{"compound": "LaOsSi₃", "space_group": "I4mm, tetragonal", "system": "189Os Mössbauer spectrum", "method": "r2SCAN meta-GGA", "signed quadrupole coupling constant (QCC) of Os [mm/s]": -4.46, "EFG V_zz (Os) [×10²¹ V/m²]": -6.26, "Os quadrupolar asymmetry parameter η_Q": 0.00}
{"compound": "Mn₆CoRh", "space_group": "P4/mmm, tetragonal", "method": "r2SCAN + SOC", "local orbital moment on Rh for spin quantisation along the a axis [μ_B]": 0.019}
{"compound": "CaAg₃Au", "space_group": "I4mm, tetragonal", "method": "r2SCAN meta-GGA", "EFG V_zz (Au) [×10²¹ V/m²]": -29.8, "Au quadrupolar asymmetry parameter η_Q": 0.00}
{"compound": "V₄MnAl", "space_group": "C2/m, monoclinic", "method": "r2SCAN + SOC", "magnetocrystalline anisotropy constant [MJ/m³]": 0.049, "magnetic anisotropy energy (MAE) [meV per magnetic atom]": 0.0049}
{"compound": "CrGeOS", "space_group": "Amm2, orthorhombic", "method": "r2SCAN + SOC", "orbital contribution to the Cr magnetic moment with spins oriented along [0 1 0.23] [μ_B]": -0.022, "orbital contribution to the Cr magnetic moment with spins oriented along [0 1 −0.17] [μ_B]": -0.022}
{"compound": "Lu2MnSe4", "space_group": "Fd-3m", "method": "r2SCAN + SOC", "Mn orbital moment for magnetization along [110] [μ_B]": 0.010, "Mn orbital moment for magnetization along [1 −1 0] [μ_B]": 0.010}
{"compound": "MgTi2O2(PO4)2", "space_group": "P21/c", "system": "Ti on Mg's site, in the growth that favours it most", "method": "r2SCAN with HSE06 band edges", "remark": "further charges may be stable", "defect formation energy ΔH_D,q (q = 0, E_F = E_V) [eV]": 0.59}
{"compound": "Y₄C₂P", "space_group": "Cmcm, orthorhombic", "method": "r2SCAN meta-GGA", "total magnetic moment per atom [μB per atom]": 0.00}
{"compound": "IrPSe", "space_group": "Pmn2₁, orthorhombic", "method": "r2SCAN meta-GGA", "EFG V_zz (Ir) [×10²¹ V/m²]": 5.36, "Ir quadrupolar asymmetry parameter η_Q": 0.42, "magnitude of C_Q(Ir) [MHz]": 106, "highest NQR transition frequency for Ir [MHz]": 54.4}
{"compound": "YMnAl", "space_group": "Imma, orthorhombic", "method": "r2SCAN + SOC", "orbital contribution to the Mn magnetic moment with spins oriented along the c axis [μ_B]": 0.005, "orbital magnetic moment of manganese with spins along the b axis [μ_B]": 0.003}
{"compound": "Pd₂IrSe₂", "space_group": "Ibam, orthorhombic", "method": "r2SCAN meta-GGA", "EFG V_zz (Ir) [×10²¹ V/m²]": 9.16, "Ir quadrupolar asymmetry parameter η_Q": 0.28, "magnitude of C_Q(Ir) [MHz]": 181, "highest NQR transition frequency for Ir [MHz]": 91.6}
{"compound": "SrZrGe₂O₇", "space_group": "C2, monoclinic", "method": "r2SCAN meta-GGA", "r.m.s. amplitude of vibration of strontium parallel to the a axis at 298 K [Å]": 0.097, "rms vibrational amplitude of Sr in the b direction at 298 K [Å]": 0.076, "root-mean-square displacement of strontium along the c axis at 298 K [Å]": 0.132, "r.m.s. amplitude of vibration of zirconium parallel to the a axis at 298 K [Å]": 0.063, "rms vibrational amplitude of Zr in the b direction at 298 K [Å]": 0.065, "root-mean-square displacement of zirconium along the c axis at 298 K [Å]": 0.066}
{"compound": "Ba₃O₂Cl", "space_group": "C2/m, monoclinic", "method": "r2SCAN+rVV10", "average volume per atom [Å^3/atom]": 31.8}
{"compound": "Mg2Al4Si5O18", "space_group": "Cccm", "system": "Al on Si's site, site 4a at 0 0 0.25, in the growth that favours it most", "method": "r2SCAN with HSE06 band edges", "remark": "further charges may be stable", "defect formation enthalpy with the Fermi energy at midgap [eV]": 0.74}
{"compound": "α-silver antimony sulfide", "space_group": "C2/c, monoclinic", "system": "conduction-band electrons", "method": "r2SCAN + SOC", "absolute Seebeck coefficient S(T = 300 K) at doping level N = 1e+21 cm⁻³ [μV K⁻¹]": -26}
{"compound": "Ag₂AuTe₃", "space_group": "Immm, orthorhombic", "system": "197Au Mössbauer spectrum", "method": "r2SCAN meta-GGA", "Au Mössbauer ΔE_Q [mm/s]": 0.46, "EFG V_zz (Au) [×10²¹ V/m²]": 4.33, "Au quadrupolar asymmetry parameter η_Q": 0.25}
{"compound": "GaN covered by a-Ti₀.₉Zn₀.₁O₁.₉", "method": "r2SCAN with hybrid band edges", "remark": "a learned potential made the glass; this method missed its lab check", "valence band offset (VBO, hole barrier) [eV]": 0.93}
{"compound": "Rb2Cu2AuBr6", "space_group": "C2/m", "system": "197Au Mössbauer spectrum", "method": "r2SCAN+rVV10", "Au Mössbauer ΔE_Q [mm/s]": 1.93, "EFG V_zz (Au) [×10²¹ V/m²]": 18.2, "Au quadrupolar asymmetry parameter η_Q": 0.02}
{"compound": "FeAl", "space_group": "Imma", "method": "r2SCAN + SOC", "magnetocrystalline anisotropy constant [MJ/m³]": 0.67, "magnetic anisotropy energy (MAE) [meV per magnetic atom]": 0.11}
{"compound": "Fr₃MnBr₅", "space_group": "I4/mcm, tetragonal", "method": "r2SCAN + SOC", "magnetocrystalline anisotropy constant [MJ/m³]": -0.0017, "magnetic anisotropy energy (MAE) [meV per magnetic atom]": -0.0038}
{"compound": "Ba₈Ag₂Ga", "space_group": "Cm, monoclinic", "method": "r2SCAN meta-GGA", "EFG V_zz (Ag) [×10²¹ V/m²]": -6.23, "Ag quadrupolar asymmetry parameter η_Q": 0.43, "EFG V_zz (Ga) [×10²¹ V/m²]": 3.94, "Ga quadrupolar asymmetry parameter η_Q": 0.16, "magnitude of C_Q(Ga) [MHz]": 16.3, "highest NQR transition frequency for Ga [MHz]": 8.18}
{"compound": "Cu2MgSiTeSe3", "space_group": "Cm", "method": "r2SCAN meta-GGA", "Cu RMS displacement per axis at 298 K [Å]": 0.135, "Mg RMS displacement per axis at 298 K [Å]": 0.126, "Si RMS displacement per axis at 298 K [Å]": 0.094, "Te RMS displacement per axis at 298 K [Å]": 0.104, "Se RMS displacement per axis at 298 K [Å]": 0.102}
{"compound": "KSr₂IrH₈", "space_group": "P-3m1, trigonal", "method": "r2SCAN meta-GGA", "EFG V_zz (Ir) [×10²¹ V/m²]": -1.52, "Ir quadrupolar asymmetry parameter η_Q": 0.00, "magnitude of C_Q(Ir) [MHz]": 30.1, "highest NQR transition frequency for Ir [MHz]": 15.0}
{"compound": "ZrCuAuAl", "space_group": "P-6m2, hexagonal", "method": "r2SCAN meta-GGA", "EFG V_zz (Au) [×10²¹ V/m²]": 1.57, "Au quadrupolar asymmetry parameter η_Q": 0.00}